Formula & Space group & Method & Remark & Result \\
\hline
NiPdCuSn & I-4m2 & r2SCAN & - & mean atomic volume 14.2 A^3/atom \\
Tm5V2O12 & C2/m & r²SCAN+U & 4f levels left out & distance to the convex hull 7 meV atom⁻¹; mass density 8.24 g/cm^3; net magnetic moment excluding 4f moments 0.00 μB per formula unit \\
YNbAl & P4/nmm & r2SCAN & - & Y-4d N(EF) per eV per Y atom 0.62; Nb-4d N(EF) per eV per Nb atom 0.68; Al-3p N(EF) per eV per Al atom 0.28 \\
RbMg4As2P & P4/mmm & r²SCAN+rVV10 & - & mean atomic volume 25.0 A^3/atom \\